Relaxed structures from a DFT study of C on O's site next to Ga on Hf's site in HfZrO4 (Pc)

They can include metastable forms and reference structures, such as a clean host or a free molecule. Learned potentials proposed many of the starting structures, and made any amorphous part.

A periodic cell (CGaHf23O95Zr24, charge -3), relaxed in DD-r2SCAN (20.5% exact exchange):
144
Lattice="-5.2573 -10.0683 5.0593 -5.2122 5.0342 -10.1186 5.2723 -5.0342 -10.1186" pbc="T T T"
Zr -0.105 -1.174 -17.698
O -1.357 -4.818 -16.411
O -1.365 0.142 -16.43
O -0.667 -2.186 -15.854
Hf -2.408 -6.209 -15.164
Hf -2.414 -1.187 -15.155
Hf 0.204 -3.866 -15.15
O -3.797 -5.197 -13.949
O -1.173 -4.848 -13.891
O -3.783 -0.189 -13.903
O -1.162 0.167 -13.91
O -4.507 -7.915 -13.356
O -4.526 -2.871 -13.379
O -1.894 -7.186 -13.342
O 0.721 -2.885 -13.349
O -1.918 -2.179 -13.321
Zr -2.75 -8.88 -12.638
Zr -5.368 -6.181 -12.622
Zr -0.128 -6.205 -12.627
Zr -2.815 -3.893 -12.571
Zr 2.505 -3.855 -12.64
Zr -0.14 -1.193 -12.634
Zr -2.734 1.187 -12.637
O -3.99 -10.266 -11.375
O -1.364 -9.882 -11.383
O -3.891 -5.374 -11.433
O 1.273 -5.226 -11.36
O 3.886 -4.842 -11.374
O -3.996 -0.2 -11.362
O -1.388 0.164 -11.368
O -1.336 -4.818 -11.35
O -5.959 -7.309 -10.91
O 1.924 -2.839 -10.856
O -3.267 -7.943 -10.784
O -0.675 -7.201 -10.823
O -5.932 -2.15 -10.797
O -0.708 -2.191 -10.809
O -3.31 2.175 -10.814
O -3.398 -2.906 -10.744
Hf -2.423 -11.23 -10.126
Hf -5.038 -8.891 -10.109
Hf 0.199 -8.888 -10.125
Hf -2.447 -6.177 -10.11
Hf 2.842 -6.193 -10.103
Hf 0.219 -3.866 -10.103
Hf -2.446 -1.206 -10.102
Hf -5.038 1.171 -10.119
Ga -5.083 -3.577 -9.83
C -6.376 -4.738 -8.981
O -3.804 -10.287 -8.853
O -1.178 -9.891 -8.884
O 4.095 -4.863 -8.859
O -3.802 -0.167 -8.851
O -6.429 0.235 -8.853
O -1.191 0.194 -8.857
O -3.657 -5.226 -8.769
O 1.478 -5.2 -8.841
O -1.124 -4.855 -8.842
O -1.905 -12.238 -8.324
O -4.513 -7.901 -8.347
O 0.726 -7.902 -8.313
O -7.142 -7.229 -8.302
O -1.868 -7.221 -8.292
O 3.333 -7.19 -8.29
O 0.721 -2.864 -8.301
O -1.88 -2.159 -8.309
O -4.538 2.159 -8.29
O -4.443 -2.76 -8.176
O -7.165 -2.061 -8.245
Zr -5.381 -6.107 -7.666
Zr -7.911 -3.907 -7.679
Zr -0.122 -11.258 -7.616
Zr -2.779 -8.874 -7.607
Zr 2.486 -8.893 -7.597
Zr -0.12 -6.214 -7.579
Zr -2.731 -3.859 -7.564
Zr -0.132 -1.17 -7.586
Zr -5.397 -1.133 -7.555
Zr -2.758 1.187 -7.579
Zr 2.51 -3.818 -7.548
O -1.379 -9.882 -6.366
O -4.022 -10.25 -6.326
O 1.241 -10.26 -6.34
O -9.222 -5.227 -6.319
O -3.99 -5.201 -6.284
O 1.238 -5.247 -6.297
O -6.613 -4.841 -6.281
O -1.363 -4.848 -6.3
O -4.004 -0.177 -6.292
O -1.409 0.184 -6.313
O -0.694 -12.259 -5.82
O -3.317 -7.894 -5.766
O 1.922 -7.888 -5.783
O -0.702 -7.213 -5.761
O 1.897 -2.878 -5.773
O -0.705 -2.179 -5.755
O -3.329 2.181 -5.752
O -5.968 -7.226 -5.746
O -3.296 -2.865 -5.692
O -8.549 -2.846 -5.71
O -5.922 -2.151 -5.723
Hf 0.225 -13.915 -5.058
Hf -2.42 -11.228 -5.086
Hf -5.077 -8.884 -5.072
Hf 0.186 -8.906 -5.085
Hf -7.663 -6.2 -5.066
Hf -2.438 -6.202 -5.055
Hf -5.052 -3.861 -5.051
Hf 0.204 -3.864 -5.047
Hf -2.435 -1.169 -5.043
O -1.195 -9.877 -3.883
O -3.822 -10.273 -3.815
O -9.049 -5.229 -3.792
O -3.817 -5.222 -3.784
O -1.201 -4.852 -3.783
O -6.432 -4.844 -3.787
O -3.823 -0.192 -3.78
O -1.217 0.202 -3.795
O -1.908 -12.277 -3.35
O -4.577 -7.904 -3.272
O -7.184 -7.182 -3.225
O -1.933 -7.193 -3.246
O -4.551 -2.877 -3.213
O 0.677 -2.898 -3.212
O -1.925 -2.147 -3.221
Zr -2.784 -8.907 -2.546
Zr -5.39 -6.213 -2.526
Zr -0.162 -6.241 -2.496
Zr -2.768 -3.854 -2.52
Zr -0.138 -1.166 -2.526
O -1.55 -10.062 -1.477
O -4.084 -10.211 -1.269
O -4.025 -5.209 -1.258
O -1.406 -4.839 -1.245
O -3.355 -7.865 -0.745
O -5.972 -7.218 -0.722
O -3.322 -2.848 -0.693
O -0.704 -2.172 -0.687
Hf -2.394 -11.167 0.022
Hf -5.078 -8.898 0
Hf -2.442 -6.226 0.015
O -3.839 -5.203 1.246
O -3.911 -10.316 1.25
O -4.53 -7.892 1.762

A periodic cell (CGaHf23O95Zr24, charge +3), relaxed in r2SCAN:
144
Lattice="-5.2808 -10.1022 5.078 -5.2348 5.0511 -10.1561 5.2962 -5.0511 -10.1561" pbc="T T T"
Zr -0.119 -1.189 -17.808
O -1.484 -4.883 -16.465
O -1.356 0.261 -16.507
O -0.778 -2.078 -16.074
Hf -2.438 -1.095 -15.295
Hf -2.474 -6.276 -15.2
Ga -0.686 -3.658 -15.16
O -3.805 -0.217 -13.951
O -1.247 0.198 -13.958
O -3.826 -5.248 -13.945
O -1.237 -4.946 -13.893
O -1.544 -2.388 -13.616
O -4.543 -7.936 -13.42
O -1.93 -7.269 -13.401
O -4.455 -2.848 -13.415
Zr -2.764 -8.956 -12.676
Zr -5.396 -6.237 -12.685
Zr -2.782 -3.901 -12.659
Zr -2.793 1.219 -12.684
Zr -0.192 -6.294 -12.631
Zr -0.214 -1.017 -12.597
Zr 2.771 -3.867 -12.547
O 1.293 -5.205 -11.557
O -3.991 -10.357 -11.402
O -1.362 -9.911 -11.409
O -4.004 -5.247 -11.403
O -1.388 -4.873 -11.373
O 3.963 -4.937 -11.363
O -4.011 -0.187 -11.369
O -1.387 0.192 -11.416
O 1.81 -2.765 -11.06
O -5.946 -7.24 -10.857
O -0.716 -7.25 -10.862
O -3.331 -2.854 -10.875
O -5.966 -2.201 -10.872
O -0.753 -2.206 -10.936
O -3.327 2.202 -10.864
O -3.335 -7.954 -10.837
Hf -2.425 -11.266 -10.153
Hf 0.189 -8.953 -10.151
Hf -5.078 -8.942 -10.167
Hf 2.832 -6.284 -10.155
Hf 0.181 -3.897 -10.195
Hf -2.468 -6.237 -10.128
Hf -5.077 -3.874 -10.14
Hf -2.459 -1.194 -10.112
Hf -5.061 1.167 -10.107
O 1.427 -5.238 -8.966
O -3.909 -10.418 -8.852
O -1.248 -9.938 -8.904
O -3.829 -5.241 -8.876
O -6.436 -4.861 -8.883
O -1.197 -4.861 -8.888
O 4.061 -4.869 -8.895
O -6.451 0.184 -8.851
O -1.174 0.198 -8.899
O -3.805 -0.209 -8.804
O -1.996 -12.284 -8.382
O 3.327 -7.248 -8.387
O 0.734 -2.86 -8.429
O -4.578 -7.982 -8.331
O 0.679 -7.946 -8.343
O -7.187 -7.212 -8.324
O -1.945 -7.225 -8.327
O -4.551 -2.854 -8.337
O -7.167 -2.157 -8.323
O -1.891 -2.167 -8.34
O -4.512 2.168 -8.313
Zr 2.493 -3.861 -7.66
Zr -2.699 1.174 -7.655
Zr -0.153 -11.287 -7.614
Zr -2.798 -8.922 -7.607
Zr 2.451 -8.924 -7.629
Zr -5.397 -6.232 -7.61
Zr -0.163 -6.237 -7.633
Zr -8.023 -3.874 -7.622
Zr -2.772 -3.858 -7.616
Zr -5.435 -1.187 -7.551
Zr -0.096 -1.175 -7.628
O 1.259 -5.254 -6.376
O 1.166 -10.301 -6.32
O -4.053 -10.238 -6.297
O -1.428 -9.937 -6.335
O -9.258 -5.242 -6.323
O -4.015 -5.219 -6.329
O -6.643 -4.847 -6.335
O -1.38 -4.849 -6.333
O -1.347 0.172 -6.334
O -3.946 -0.082 -6.199
O -0.827 -12.413 -5.896
O -3.33 -7.884 -5.794
O 1.946 -7.922 -5.767
O -5.971 -7.228 -5.779
O -0.699 -7.23 -5.796
O -8.643 -2.862 -5.801
O 1.921 -2.865 -5.823
O -3.34 -2.804 -5.82
O -5.993 -2.178 -5.776
O -0.677 -2.21 -5.795
O -3.299 2.001 -5.644
C -4.101 0.942 -5.199
Hf 0.207 -13.991 -5.053
Hf -2.47 -11.257 -5.083
Hf 0.181 -8.905 -5.065
Hf -7.697 -6.209 -5.08
Hf -2.433 -6.205 -5.073
Hf -5.068 -3.864 -5.083
Hf 0.203 -3.911 -5.098
Hf -5.053 -8.863 -5.034
Hf -2.316 -1.233 -5.049
O -3.624 0.316 -4.012
O -3.819 -10.272 -3.797
O -1.196 -9.912 -3.815
O -9.093 -5.24 -3.812
O -3.822 -5.204 -3.803
O -6.447 -4.852 -3.806
O -1.194 -4.838 -3.799
O -1.063 0.145 -3.769
O -1.927 -12.28 -3.317
O -1.903 -7.218 -3.272
O 0.702 -2.901 -3.296
O -4.517 -2.781 -3.324
O -4.546 -7.913 -3.247
O -7.197 -7.206 -3.246
O -1.941 -2.124 -3.225
Zr -2.757 -8.91 -2.52
Zr -5.405 -6.215 -2.529
Zr -0.156 -6.223 -2.516
Zr -2.771 -3.871 -2.524
Zr -0.067 -1.218 -2.509
O -4.017 -10.296 -1.254
O -1.397 -9.919 -1.254
O -4.037 -5.236 -1.255
O -1.413 -4.865 -1.238
O -3.35 -7.902 -0.704
O -6.025 -7.255 -0.72
O -3.401 -2.86 -0.729
O -0.718 -2.235 -0.703
Hf -2.454 -11.288 -0.003
Hf -5.066 -8.928 -0.004
Hf -2.452 -6.228 0.014
O -3.797 -10.289 1.274
O -3.876 -5.247 1.264
O -4.589 -7.921 1.814

A periodic cell (CGaHf23O95Zr24, charge +1), relaxed in r2SCAN:
144
Lattice="-5.2808 -10.1022 5.078 -5.2348 5.0511 -10.1561 5.2962 -5.0511 -10.1561" pbc="T T T"
Zr -0.113 -1.197 -17.777
O -1.347 -4.893 -16.514
O -1.347 0.18 -16.494
O -0.675 -2.208 -15.948
Hf -2.405 -6.226 -15.232
Hf 0.231 -3.889 -15.243
Hf -2.384 -1.174 -15.226
O -1.149 -4.873 -13.985
O -3.794 -0.192 -13.958
O -1.149 0.195 -13.966
O -3.774 -5.237 -13.943
O -4.543 -7.923 -13.463
O -1.899 -7.224 -13.442
O -4.526 -2.889 -13.396
O 0.738 -2.877 -13.43
O -1.892 -2.168 -13.42
Zr -2.752 -8.938 -12.725
Zr -5.379 -6.246 -12.678
Zr -0.108 -6.239 -12.695
Zr -2.729 -3.857 -12.674
Zr 2.522 -3.851 -12.689
Zr -0.107 -1.186 -12.701
Zr -2.757 1.16 -12.677
O -4.008 -10.316 -11.419
O -1.385 -9.936 -11.426
O -4.046 -5.222 -11.361
O 1.264 -5.238 -11.408
O -1.354 -4.854 -11.422
O 3.88 -4.857 -11.41
O -4.016 -0.191 -11.412
O -1.36 0.184 -11.411
O -3.36 -7.929 -10.989
O -5.977 -7.274 -10.911
O -0.739 -7.276 -10.932
O 1.923 -2.856 -10.868
O -3.315 -2.848 -10.87
O -5.964 -2.172 -10.9
O -0.677 -2.195 -10.875
O -3.333 2.176 -10.853
Ga -2.486 -6.332 -10.621
Hf -2.437 -11.276 -10.165
Hf -5.045 -8.932 -10.186
Hf 0.176 -8.906 -10.192
Hf 2.83 -6.225 -10.157
Hf 0.203 -3.892 -10.169
Hf -5.085 -3.794 -10.205
Hf -2.415 -1.173 -10.156
Hf -5.075 1.162 -10.15
O -3.814 -10.266 -8.889
O -1.223 -9.831 -8.887
O 1.451 -5.244 -8.87
O -6.212 -4.994 -8.904
O 4.076 -4.865 -8.888
O -3.826 -0.224 -8.888
O -6.449 0.154 -8.885
O -1.188 0.199 -8.88
C -2.41 -5.753 -8.779
O -1.181 -4.903 -8.762
O -4.478 -7.866 -8.411
O -4.473 -3.008 -8.36
O -7.12 -2.24 -8.413
O -1.892 -2.134 -8.361
O -1.918 -12.239 -8.335
O 0.658 -7.95 -8.337
O -7.182 -7.251 -8.315
O 3.327 -7.233 -8.341
O 0.691 -2.912 -8.332
O -4.563 2.144 -8.332
O -2.014 -6.909 -7.993
Zr -0.144 -11.257 -7.629
Zr -2.786 -8.901 -7.598
Zr 2.503 -8.939 -7.615
Zr -8.021 -3.847 -7.572
Zr 2.512 -3.847 -7.611
Zr -5.379 -1.232 -7.633
Zr -0.118 -1.176 -7.606
Zr -2.77 1.166 -7.61
Zr -5.426 -6.329 -7.503
Zr 0.003 -6.264 -7.485
Zr -2.658 -3.795 -7.489
O -3.996 -10.267 -6.36
O -4.029 -5.222 -6.385
O 1.251 -10.297 -6.325
O -1.383 -9.884 -6.331
O -9.306 -5.239 -6.32
O 1.294 -5.208 -6.292
O -6.686 -4.902 -6.329
O -1.327 -4.857 -6.251
O -4.019 -0.217 -6.336
O -1.379 0.197 -6.326
O -0.716 -12.287 -5.815
O -3.369 -7.909 -5.773
O 1.918 -7.885 -5.826
O -8.607 -2.861 -5.795
O 1.926 -2.83 -5.789
O -5.985 -2.234 -5.843
O -0.729 -2.207 -5.814
O -3.328 2.176 -5.783
O -5.999 -7.274 -5.746
O -0.662 -7.244 -5.704
O -3.34 -2.854 -5.717
Hf 0.166 -13.973 -5.083
Hf -2.429 -11.274 -5.088
Hf -7.748 -6.24 -5.052
Hf -2.431 -6.234 -5.084
Hf -5.083 -3.895 -5.081
Hf -2.428 -1.149 -5.055
Hf -5.074 -8.96 -5.049
Hf 0.208 -8.95 -5.044
Hf 0.203 -3.849 -5.049
O -3.831 -10.306 -3.819
O -1.189 -9.926 -3.803
O -9.119 -5.251 -3.812
O -3.832 -5.258 -3.837
O -6.464 -4.88 -3.821
O -1.2 -4.843 -3.784
O -3.809 -0.175 -3.803
O -1.161 0.192 -3.802
O -1.938 -12.268 -3.283
O -1.94 -7.218 -3.263
O -4.574 -2.896 -3.268
O 0.707 -2.867 -3.252
O -4.581 -7.955 -3.246
O -7.22 -7.218 -3.233
O -1.929 -2.155 -3.244
Zr -0.149 -6.219 -2.562
Zr -2.789 -3.866 -2.552
Zr -2.784 -8.918 -2.533
Zr -5.418 -6.245 -2.533
Zr -0.143 -1.18 -2.513
O -4.046 -5.228 -1.272
O -1.416 -4.853 -1.251
O -4.034 -10.288 -1.243
O -1.421 -9.897 -1.245
O -3.351 -7.892 -0.727
O -5.975 -7.231 -0.682
O -3.374 -2.849 -0.712
O -0.724 -2.189 -0.697
Hf -2.418 -11.279 0.021
Hf -5.067 -8.913 0.011
Hf -2.479 -6.203 -0.015
O -3.761 -10.251 1.284
O -3.854 -5.243 1.264
O -4.567 -7.911 1.832

A periodic cell (CGaHf23O95Zr24, charge -3), relaxed in r2SCAN:
144
Lattice="-5.2808 -10.1022 5.078 -5.2348 5.0511 -10.1561 5.2962 -5.0511 -10.1561" pbc="T T T"
Zr -0.104 -1.178 -17.767
O -1.366 -4.835 -16.468
O -1.373 0.142 -16.488
O -0.669 -2.196 -15.91
Hf -2.417 -6.23 -15.222
Hf 0.208 -3.88 -15.209
Hf -2.422 -1.191 -15.214
O -3.809 -5.217 -13.999
O -3.795 -0.192 -13.955
O -1.162 0.171 -13.962
O -1.172 -4.861 -13.941
O -4.532 -7.943 -13.405
O -1.906 -7.207 -13.391
O -4.55 -2.884 -13.43
O 0.722 -2.896 -13.398
O -1.929 -2.184 -13.371
Zr -2.762 -8.909 -12.688
Zr -5.39 -6.199 -12.67
Zr -0.126 -6.226 -12.676
Zr 2.518 -3.867 -12.689
Zr -0.139 -1.196 -12.684
Zr -2.746 1.19 -12.687
Zr -2.824 -3.905 -12.622
O -3.913 -5.389 -11.468
O -4.01 -10.301 -11.413
O -1.372 -9.914 -11.423
O 1.275 -5.245 -11.398
O 3.901 -4.858 -11.413
O -1.345 -4.833 -11.389
O -4.016 -0.199 -11.402
O -1.396 0.166 -11.407
O -5.985 -7.334 -10.947
O -0.678 -7.229 -10.861
O 1.934 -2.846 -10.894
O -3.325 2.186 -10.852
O -3.282 -7.965 -10.823
O -3.409 -2.911 -10.784
O -5.959 -2.159 -10.84
O -0.71 -2.2 -10.847
Hf -2.432 -11.267 -10.166
Hf 0.202 -8.918 -10.166
Hf -2.456 -6.197 -10.151
Hf -5.058 1.175 -10.158
Hf -5.058 -8.921 -10.149
Hf 2.856 -6.213 -10.142
Hf 0.222 -3.878 -10.143
Hf -2.454 -1.209 -10.143
Ga -5.101 -3.597 -9.873
C -6.403 -4.756 -9.018
O -3.816 -10.325 -8.885
O -1.179 -9.922 -8.917
O 1.489 -5.22 -8.873
O -1.125 -4.868 -8.875
O 4.118 -4.877 -8.891
O -3.814 -0.171 -8.884
O -6.453 0.239 -8.885
O -1.192 0.198 -8.889
O -3.671 -5.247 -8.802
O -1.916 -12.278 -8.356
O -4.536 -7.93 -8.379
O 0.726 -7.931 -8.345
O -7.176 -7.249 -8.331
O -1.881 -7.243 -8.323
O 3.344 -7.212 -8.321
O 0.72 -2.876 -8.332
O -1.892 -2.163 -8.34
O -7.197 -2.07 -8.282
O -4.561 2.164 -8.321
O -4.467 -2.776 -8.2
Zr -5.402 -6.13 -7.694
Zr -7.946 -3.922 -7.712
Zr -0.121 -11.296 -7.647
Zr -2.79 -8.904 -7.638
Zr 2.499 -8.923 -7.627
Zr -0.12 -6.235 -7.61
Zr -2.741 -3.872 -7.593
Zr 2.523 -3.83 -7.578
Zr -0.132 -1.174 -7.616
Zr -5.42 -1.136 -7.585
Zr -2.769 1.191 -7.609
O 1.244 -10.296 -6.361
O -1.387 -9.915 -6.386
O -4.042 -10.285 -6.346
O 1.24 -5.267 -6.317
O -9.266 -5.244 -6.339
O -4.01 -5.22 -6.305
O -6.644 -4.858 -6.306
O -1.371 -4.864 -6.32
O -4.024 -0.179 -6.312
O -1.417 0.185 -6.333
O -0.697 -12.303 -5.839
O -3.333 -7.917 -5.785
O 1.931 -7.913 -5.801
O -5.994 -7.252 -5.763
O -0.705 -7.241 -5.781
O 1.907 -2.887 -5.792
O -0.708 -2.189 -5.775
O -3.343 2.191 -5.771
O -8.588 -2.852 -5.728
O -3.31 -2.873 -5.709
O -5.95 -2.162 -5.742
Hf 0.227 -13.96 -5.079
Hf -2.43 -11.265 -5.107
Hf -5.098 -8.914 -5.093
Hf 0.188 -8.936 -5.107
Hf -7.696 -6.221 -5.087
Hf -2.447 -6.223 -5.077
Hf -5.072 -3.873 -5.073
Hf 0.206 -3.877 -5.069
Hf -2.443 -1.173 -5.063
O -1.195 -9.908 -3.896
O -3.833 -10.31 -3.827
O -9.085 -5.249 -3.805
O -3.83 -5.242 -3.799
O -6.457 -4.857 -3.803
O -1.202 -4.866 -3.797
O -3.835 -0.195 -3.793
O -1.217 0.205 -3.808
O -1.921 -12.315 -3.363
O -4.6 -7.934 -3.283
O -1.945 -7.215 -3.261
O -7.22 -7.204 -3.237
O -4.575 -2.889 -3.226
O 0.678 -2.909 -3.226
O -1.936 -2.152 -3.232
Zr -2.795 -8.936 -2.558
Zr -0.162 -6.262 -2.508
Zr -5.413 -6.233 -2.54
Zr -2.78 -3.867 -2.533
Zr -0.138 -1.17 -2.537
O -1.558 -10.096 -1.477
O -4.105 -10.247 -1.269
O -4.046 -5.227 -1.26
O -1.416 -4.853 -1.246
O -3.369 -7.89 -0.744
O -5.998 -7.244 -0.724
O -3.337 -2.855 -0.694
O -0.707 -2.182 -0.686
Hf -2.406 -11.206 0.022
Hf -5.1 -8.926 -0.003
Hf -2.45 -6.247 0.011
O -3.923 -10.354 1.256
O -3.851 -5.223 1.251
O -4.553 -7.921 1.768
